{"formula": "tetragonal TiNi₂Si₂", "sg": "P4/mbm", "xc": "DFT (r2SCAN)", "volume [Å³/atom]": 12.0}
{"formula": "rhombohedral Ti₃N", "sg": "R-3c", "xc": "DFT (r2SCAN)", "volume [Å³/atom]": 13.8}
{"formula": "ZrRuRhGa", "sg": "F-43m", "xc": "hybrid DFT (HSE06)", "volume [Å³/atom]": 15.2}
{"formula": "hexagonal Zr₂AuC", "sg": "P6₃/mmc", "xc": "DFT (r2SCAN)", "volume [Å³/atom]": 17.0}
{"formula": "rhombohedral Mg₅ZnO₆", "sg": "R32", "xc": "DFT (PBEsol)", "volume [Å³/atom]": 11.1}
{"formula": "tetragonal La₄Y₄BiSb₃", "sg": "I4mm", "xc": "DFT (r2SCAN)", "volume [Å³/atom]": 31.8}
{"formula": "tetragonal CaMoSe₄", "sg": "I4₁/a", "xc": "DFT (r2SCAN)", "volume [Å³/atom]": 27.9}
{"formula": "rhombohedral LaCeNi₂O₆", "sg": "R32", "xc": "DFT (PBEsol)", "volume [Å³/atom]": 10.9}
{"formula": "tetragonal MnCuZn₆", "sg": "P4/mmm", "xc": "HISS", "volume [Å³/atom]": 14.3}
{"formula": "rhombohedral LiTi₂IO₆", "sg": "R3", "xc": "hybrid DFT (HSE06)", "volume [Å³/atom]": 11.1}
{"formula": "HfW2N2", "sg": "Immm", "xc": "DFT-LDA", "volume [Å³/atom]": 11.6}
{"formula": "rhombohedral ordered K₀.₅Na₀.₅O₃At", "sg": "R3", "xc": "PET-MAD-S 1.6 (machine-learned potential)", "volume [Å³/atom]": 16.6}